the reaction of HF and H2O with F3Si-OSiF3 was studied in CCSD(T) (PySCF, jul-cc-pV(D+d)Z), where its energy barrier equals -0.173 eV and its energy of reaction (ΔrE) equals -0.211 eV.

Within CCSD(T) (PySCF, jul-cc-pV(D+d)Z), the AlH + H3SiH2Si–OH insertion reaction is found to have a complex binding energy of 41.02 kJ mol⁻¹, a ΔE‡_ins of -3.12 kJ mol⁻¹ and a ΔrE of -176.12 kJ mol⁻¹.

Within LDA (SIESTA, on a learned potential's structure, single-ζ), the Cu Σ11(113) grain boundary with C at interstitial site 1 and C substituted at the loose site is found to have a resistance-area product of 1.148 fΩ m².

P for Si in plane 3 (site 1, with 4 Si as neighbours) at a contact of amorphous Co0.50Si0.50 on Si, sample 3 was studied in r²SCAN (VASP, relaxed, k points: 4), where its E_seg relative to the bulk equals -0.727 eV, its electron barrier height shift equals -0.530 eV and its extra volume due to the impurity atom equals -1.91 Å^3.

Within r²SCAN (PySCF), the AlH + H3Ge–OH insertion reaction is found to have a complex binding energy of 64.14 kJ mol⁻¹, a ΔE‡_ins of -53.44 kJ mol⁻¹ and a ΔrE of -282.25 kJ mol⁻¹.

Within r²SCAN (VASP), chemisorbed oxygen on Ru(0001) dosed at 350 K with 3 L of O2 is found to have a differential O adsorption energy at the final coverage of -3.03 eV and an average adsorption energy E_ads per oxygen adatom of -3.01 eV.

the Ru(10-14) GB with S_Ru at the compressed site was studied in DFT (r2SCAN), where its grain boundary segregation energy per defect equals -2.18 eV, its grain boundary energy equals 0.576 J/m2, its GB excess volume equals 0.512 Å and its resistance-area product equals 0.7053 fΩ m².

Within a tunnelling model on HSE06 with spin–orbit coupling, substitutional In on Si site 2 (1 Hf and 4 Si neighbors) in layer 2 of the a-Hf0.50Si0.50/Si interface (sample 3) is found to have a log10 of the specific contact resistance in Ω cm² of -8.73.

tin incorporated in the film on the silicon site surrounded by 7 titanium and 3 silicon atoms (site 3) in sample 14 of silicon contacted with amorphous Ti0.50Si0.50 was studied in r²SCAN (VASP, relaxed, force limit: 0.01, spin orbit: False), where its E_seg relative to the bulk equals 0.42 eV, its electron barrier height shift equals 0.101 eV and its extra volume due to the impurity atom equals 6.75 Å^3.

Within hybrid DFT (HSE06), C hopping along Si⁰-Si³⁺-O at a Si(110)/SiO2 interface, model H (entry 17: Si-Si 2.34 Å, Si-O-Si 129°) is found to have a formation energy referenced to the atom in crystalline Si of 1.88 eV, a site energy difference (final site minus initial site) of 2.01 eV and a migration barrier Em of 2.46 eV.

Within r²SCAN (our DFT code, on a learned potential's structure, mesh ang: 32), a (10-15) grain boundary in Ru with C in hole 1 and C in hole 3 and O for its tight atom is found to have a grain boundary segregation energy per defect of -1.42 eV and a grain boundary energy of -0.103 J/m2.

O adsorbed on monolayer Co on Cu/Ni(111) was studied in BEEF-vdW (Quantum ESPRESSO) (remark: may be unconverged), where its adsorption-induced work-function shift ΔΦ at θ = 1/4 ML equals 0.63 eV.